Task: estimate the PBE result for trigonal In2AlAs3 (indium aluminum arsenide) [P-3m1, #164].
Answer: D(E) averaged from about 0.2 eV below to about 0.2 eV above EF 0.546 states/eV per atom

Q: What does PBEsol give for orthorhombic Ti2CN [Pmmn, #59] (uniaxially strained by +1.6% along [100])?
A: The D(E) averaged from about 0.2 eV below to about 0.2 eV above EF is 0.286 states/eV per atom, the energy relative to the unstrained structure is 3.597 meV atom⁻¹ and the uniaxial stress (tension positive) is 7.631 GPa.

Task: estimate the rigid-ion Morse (force field) result for tetragonal Mg3ZnO4 (magnesium zinc oxide) [P4/mmm, #123].
Answer: C44 109.3 GPa, polycrystalline Poisson's ratio ν (Hill average) 0.251, vL (polycrystal) 8.347 km/s, polycrystalline transverse sound velocity 4.816 km/s and Debye temperature ΘD from the average sound velocity 754.0 K

Q: What does PW91 give for SiSn [Pm-3m] (remark: doubtful)?
A: The D(E) averaged from about 0.2 eV below to about 0.2 eV above EF is 0.560 states/eV per atom.

Task: estimate the PBEsol result for Ag3Al3AuSb [Pmm2].
Answer: D(E) averaged from about 0.2 eV below to about 0.2 eV above EF 0.347 states/eV per atom

Task: estimate the MACE-MPA-0 (machine-learned potential) result for tetragonal WMoO6 (tungsten molybdenum oxide) [P4cc, #103] (-2.4% biaxial strain parallel to (001), zero out-of-plane strain).
Answer: minimum optical phonon frequency ω_min at the Γ point (imaginary modes negative) -65.40 cm^-1

Q: What does HSE06@PBE give for BeGa2O4 [P21/m] (+3.6% biaxial strain in the (001) plane)?
A: The theoretical smallest valence-to-conduction band gap at the same k-point is 4.164 eV.

Task: estimate the HSE06@PBE result for In2SeS [R3m] (+1.5% biaxial strain in the (0001) plane).
Answer: theoretical smallest valence-to-conduction band gap at the same k-point 0.748 eV

Q: What does PET-OMat-S (machine-learned potential) give for rhombohedral Ga5SbAs4 [R3m, #160]?
A: The VRH shear modulus G is 35.53 GPa, the Hill-averaged Young's modulus is 87.81 GPa, the C11 is 107.3 GPa, the C12 is 31.91 GPa, the C13 is 25.80 GPa and the C33 is 117.2 GPa.

Task: estimate the PBEsol result for tetragonal SrCaHf2O6 (strontium calcium hafnium oxide) [P4/mmm, #123].
Answer: theoretical smallest valence-to-conduction band gap at the same k-point 3.922 eV

Task: estimate the PBEsol result for Ru5GeSi2 [P2/m] (-3% biaxial strain in the (100) plane) (remark: doubtful: the average over energy may be far from the value at the Fermi level itself, and can even change the other way).
Answer: D(E) averaged from about 0.4 eV below to about 0.4 eV above EF 0.721 states/eV per atom

Task: estimate the PBEsol result for C14 Laves phase NbFe2 ((0001) in-plane biaxial strain of -4.5%) (remark: doubtful).
Answer: net spin moment 0.20 μB per atom